Computed values

formula  functional  remark  result
amorphous Fe91Ta9  r2SCAN meta-GGA  a learned potential made the glass; some cells are partly ordered  harmonic vibrational heat capacity per unit mass at 100 K 0.204 J/(g K); harmonic vibrational heat capacity per unit mass at 150 K 0.274 J/(g K); harmonic vibrational heat capacity per unit mass at 200 K 0.309 J/(g K); harmonic vibrational heat capacity per unit mass at 250 K 0.328 J/(g K); harmonic vibrational heat capacity per unit mass at 300 K 0.339 J/(g K); harmonic vibrational heat capacity per unit mass at 400 K 0.351 J/(g K)
amorphous Fe48Co22Si19B11  r2SCAN meta-GGA  a learned potential made the glass  harmonic vibrational heat capacity per unit mass at 100 K 0.237 J/(g K); harmonic vibrational heat capacity per unit mass at 150 K 0.341 J/(g K); harmonic vibrational heat capacity per unit mass at 200 K 0.404 J/(g K); harmonic vibrational heat capacity per unit mass at 250 K 0.443 J/(g K); harmonic vibrational heat capacity per unit mass at 300 K 0.468 J/(g K); harmonic vibrational heat capacity per unit mass at 400 K 0.497 J/(g K)
amorphous Nb2O5-SiO2 (molar ratio 86.9:13.1)  r2SCAN+rVV10  a learned potential made the glass  harmonic vibrational heat capacity per unit mass at 500 K 0.591 J/(g K); harmonic vibrational heat capacity per unit mass at 600 K 0.614 J/(g K)
amorphous Te50Ga30Ge14As6  r2SCAN+rVV10  a learned potential made the glass  harmonic vibrational heat capacity per unit mass at 100 K 0.188 J/(g K); harmonic vibrational heat capacity per unit mass at 150 K 0.218 J/(g K); harmonic vibrational heat capacity per unit mass at 200 K 0.231 J/(g K); harmonic vibrational heat capacity per unit mass at 250 K 0.238 J/(g K); harmonic vibrational heat capacity per unit mass at 300 K 0.242 J/(g K); harmonic vibrational heat capacity per unit mass at 400 K 0.246 J/(g K)
amorphous SiO2-CaO-Al2O3 (molar ratio 59.6:34:6.4)  r2SCAN+rVV10  a learned potential made the glass  harmonic vibrational heat capacity per unit mass at 500 K 0.930 J/(g K); harmonic vibrational heat capacity per unit mass at 600 K 0.980 J/(g K)
amorphous Si0.6H0.3C0.1 (density 1.992 g/cm³)  r2SCAN+rVV10  a learned potential made the glass; the alloy has partly unmixed  harmonic vibrational heat capacity per unit mass at 100 K 0.349 J/(g K); harmonic vibrational heat capacity per unit mass at 150 K 0.533 J/(g K); harmonic vibrational heat capacity per unit mass at 200 K 0.673 J/(g K); harmonic vibrational heat capacity per unit mass at 250 K 0.777 J/(g K); harmonic vibrational heat capacity per unit mass at 300 K 0.854 J/(g K); harmonic vibrational heat capacity per unit mass at 400 K 0.961 J/(g K)
amorphous Mo62B38  r2SCAN meta-GGA  a learned potential made the glass  harmonic vibrational heat capacity per unit mass at 500 K 0.359 J/(g K); harmonic vibrational heat capacity per unit mass at 600 K 0.368 J/(g K)
amorphous HfO2-SiO2 (molar ratio 75:25)  r2SCAN+rVV10  a learned potential made the glass  harmonic vibrational heat capacity per unit mass at 100 K 0.127 J/(g K); harmonic vibrational heat capacity per unit mass at 150 K 0.190 J/(g K); harmonic vibrational heat capacity per unit mass at 200 K 0.240 J/(g K); harmonic vibrational heat capacity per unit mass at 250 K 0.279 J/(g K); harmonic vibrational heat capacity per unit mass at 300 K 0.309 J/(g K); harmonic vibrational heat capacity per unit mass at 400 K 0.350 J/(g K)
amorphous Si8Te52S40  r2SCAN+rVV10  a learned potential made the glass  harmonic vibrational heat capacity per unit mass at 100 K 0.205 J/(g K); harmonic vibrational heat capacity per unit mass at 150 K 0.241 J/(g K); harmonic vibrational heat capacity per unit mass at 200 K 0.261 J/(g K); harmonic vibrational heat capacity per unit mass at 250 K 0.274 J/(g K); harmonic vibrational heat capacity per unit mass at 300 K 0.282 J/(g K); harmonic vibrational heat capacity per unit mass at 400 K 0.292 J/(g K)
amorphous In92Sn8 oxide  r2SCAN+rVV10  a learned potential made the glass  harmonic vibrational heat capacity per unit mass at 500 K 0.414 J/(g K); harmonic vibrational heat capacity per unit mass at 600 K 0.425 J/(g K)
amorphous Ge18Ga16Te66  r2SCAN+rVV10  a learned potential made the glass  harmonic vibrational heat capacity per unit mass at 500 K 0.227 J/(g K); harmonic vibrational heat capacity per unit mass at 600 K 0.228 J/(g K)
amorphous Ti71Al29 oxide  r2SCAN+rVV10  a learned potential made the glass  harmonic vibrational heat capacity per unit mass at 500 K 0.861 J/(g K); harmonic vibrational heat capacity per unit mass at 600 K 0.897 J/(g K)
amorphous S73Ge17Ag10  r2SCAN+rVV10  a learned potential made the glass  harmonic vibrational heat capacity per unit mass at 500 K 0.512 J/(g K); harmonic vibrational heat capacity per unit mass at 600 K 0.519 J/(g K)
amorphous Ge38Se36Sb26  r2SCAN+rVV10  a learned potential made the glass  harmonic vibrational heat capacity per unit mass at 500 K 0.280 J/(g K); harmonic vibrational heat capacity per unit mass at 600 K 0.281 J/(g K)
amorphous WO3-doped In2O3 (14.8 mol% WO3)  r2SCAN+rVV10  a learned potential made the glass  harmonic vibrational heat capacity per unit mass at 100 K 0.162 J/(g K); harmonic vibrational heat capacity per unit mass at 150 K 0.233 J/(g K); harmonic vibrational heat capacity per unit mass at 200 K 0.286 J/(g K); harmonic vibrational heat capacity per unit mass at 250 K 0.325 J/(g K); harmonic vibrational heat capacity per unit mass at 300 K 0.352 J/(g K); harmonic vibrational heat capacity per unit mass at 400 K 0.387 J/(g K)
amorphous Ta2O5-HfO2 (molar ratio 34.2:65.8)  r2SCAN+rVV10  a learned potential made the glass  harmonic vibrational heat capacity per unit mass at 100 K 0.120 J/(g K); harmonic vibrational heat capacity per unit mass at 150 K 0.177 J/(g K); harmonic vibrational heat capacity per unit mass at 200 K 0.221 J/(g K); harmonic vibrational heat capacity per unit mass at 250 K 0.255 J/(g K); harmonic vibrational heat capacity per unit mass at 300 K 0.280 J/(g K); harmonic vibrational heat capacity per unit mass at 400 K 0.313 J/(g K)
amorphous Co63Nb20Ta10Fe7  r2SCAN meta-GGA  a learned potential made the glass; some cells are partly ordered  harmonic vibrational heat capacity per unit mass at 100 K 0.192 J/(g K); harmonic vibrational heat capacity per unit mass at 150 K 0.249 J/(g K); harmonic vibrational heat capacity per unit mass at 200 K 0.276 J/(g K); harmonic vibrational heat capacity per unit mass at 250 K 0.291 J/(g K); harmonic vibrational heat capacity per unit mass at 300 K 0.299 J/(g K); harmonic vibrational heat capacity per unit mass at 400 K 0.308 J/(g K)
amorphous Si0.88Al0.12O1.03N0.61  r2SCAN+rVV10  a learned potential made the glass  harmonic vibrational heat capacity per unit mass at 100 K 0.211 J/(g K); harmonic vibrational heat capacity per unit mass at 150 K 0.365 J/(g K); harmonic vibrational heat capacity per unit mass at 200 K 0.502 J/(g K); harmonic vibrational heat capacity per unit mass at 250 K 0.620 J/(g K); harmonic vibrational heat capacity per unit mass at 300 K 0.719 J/(g K); harmonic vibrational heat capacity per unit mass at 400 K 0.869 J/(g K)
amorphous Sb58Se42  r2SCAN+rVV10  a learned potential made the glass  harmonic vibrational heat capacity per unit mass at 500 K 0.238 J/(g K); harmonic vibrational heat capacity per unit mass at 600 K 0.239 J/(g K)
amorphous Si₂₇.₄B₁₄.₁O₂₄N₃₄.₆  r2SCAN+rVV10  a learned potential made the glass  harmonic vibrational heat capacity per unit mass at 500 K 1.04 J/(g K); harmonic vibrational heat capacity per unit mass at 600 K 1.12 J/(g K)
amorphous Te42Ge34Se24  r2SCAN+rVV10  a learned potential made the glass  harmonic vibrational heat capacity per unit mass at 100 K 0.191 J/(g K); harmonic vibrational heat capacity per unit mass at 150 K 0.221 J/(g K); harmonic vibrational heat capacity per unit mass at 200 K 0.235 J/(g K); harmonic vibrational heat capacity per unit mass at 250 K 0.242 J/(g K); harmonic vibrational heat capacity per unit mass at 300 K 0.246 J/(g K); harmonic vibrational heat capacity per unit mass at 400 K 0.251 J/(g K)
an amorphous solid of 66.7% C, 33.3% H by atoms, at 1.8 g/cm³  r2SCAN+rVV10  a learned potential made the glass  harmonic vibrational heat capacity per unit mass at 500 K 1.58 J/(g K); harmonic vibrational heat capacity per unit mass at 600 K 1.81 J/(g K)
amorphous Si0.91Al0.09O0.39N1.05  r2SCAN+rVV10  a learned potential made the glass  harmonic vibrational heat capacity per unit mass at 500 K 0.962 J/(g K); harmonic vibrational heat capacity per unit mass at 600 K 1.03 J/(g K)
amorphous Se41As30Ge29  r2SCAN+rVV10  a learned potential made the glass  harmonic vibrational heat capacity per unit mass at 500 K 0.322 J/(g K); harmonic vibrational heat capacity per unit mass at 600 K 0.324 J/(g K)
amorphous N40Si36W24  r2SCAN meta-GGA  a learned potential made the glass; the alloy has partly unmixed  harmonic vibrational heat capacity per unit mass at 100 K 0.117 J/(g K); harmonic vibrational heat capacity per unit mass at 150 K 0.178 J/(g K); harmonic vibrational heat capacity per unit mass at 200 K 0.226 J/(g K); harmonic vibrational heat capacity per unit mass at 250 K 0.264 J/(g K); harmonic vibrational heat capacity per unit mass at 300 K 0.294 J/(g K); harmonic vibrational heat capacity per unit mass at 400 K 0.334 J/(g K)
amorphous C8N26Si66 (density 2.588 g/cm³)  r2SCAN+rVV10  a learned potential made the glass  harmonic vibrational heat capacity per unit mass at 500 K 0.912 J/(g K); harmonic vibrational heat capacity per unit mass at 600 K 0.956 J/(g K)
amorphous As37Te63  r2SCAN+rVV10  a learned potential made the glass  harmonic vibrational heat capacity per unit mass at 500 K 0.228 J/(g K); harmonic vibrational heat capacity per unit mass at 600 K 0.229 J/(g K)
amorphous Co66P24B10  r2SCAN meta-GGA  a learned potential made the glass  harmonic vibrational heat capacity per unit mass at 500 K 0.496 J/(g K); harmonic vibrational heat capacity per unit mass at 600 K 0.505 J/(g K)
amorphous HfO2-Al2O3-SiO2-TiO2 (molar ratio 67.5:18.3:7.1:7.1)  r2SCAN+rVV10  a learned potential made the glass  harmonic vibrational heat capacity per unit mass at 100 K 0.132 J/(g K); harmonic vibrational heat capacity per unit mass at 150 K 0.206 J/(g K); harmonic vibrational heat capacity per unit mass at 200 K 0.267 J/(g K); harmonic vibrational heat capacity per unit mass at 250 K 0.315 J/(g K); harmonic vibrational heat capacity per unit mass at 300 K 0.351 J/(g K); harmonic vibrational heat capacity per unit mass at 400 K 0.399 J/(g K)
amorphous Si76Zr24 oxide  r2SCAN+rVV10  a learned potential made the glass; the cells have voids  harmonic vibrational heat capacity per unit mass at 100 K 0.234 J/(g K); harmonic vibrational heat capacity per unit mass at 150 K 0.362 J/(g K); harmonic vibrational heat capacity per unit mass at 200 K 0.467 J/(g K); harmonic vibrational heat capacity per unit mass at 250 K 0.553 J/(g K); harmonic vibrational heat capacity per unit mass at 300 K 0.625 J/(g K); harmonic vibrational heat capacity per unit mass at 400 K 0.731 J/(g K)
amorphous Te69Ge31  r2SCAN+rVV10  a learned potential made the glass  harmonic vibrational heat capacity per unit mass at 100 K 0.179 J/(g K); harmonic vibrational heat capacity per unit mass at 150 K 0.201 J/(g K); harmonic vibrational heat capacity per unit mass at 200 K 0.211 J/(g K); harmonic vibrational heat capacity per unit mass at 250 K 0.216 J/(g K); harmonic vibrational heat capacity per unit mass at 300 K 0.219 J/(g K); harmonic vibrational heat capacity per unit mass at 400 K 0.222 J/(g K)
amorphous Se66As23Ge11  r2SCAN+rVV10  a learned potential made the glass  harmonic vibrational heat capacity per unit mass at 100 K 0.222 J/(g K); harmonic vibrational heat capacity per unit mass at 150 K 0.266 J/(g K); harmonic vibrational heat capacity per unit mass at 200 K 0.287 J/(g K); harmonic vibrational heat capacity per unit mass at 250 K 0.299 J/(g K); harmonic vibrational heat capacity per unit mass at 300 K 0.305 J/(g K); harmonic vibrational heat capacity per unit mass at 400 K 0.313 J/(g K)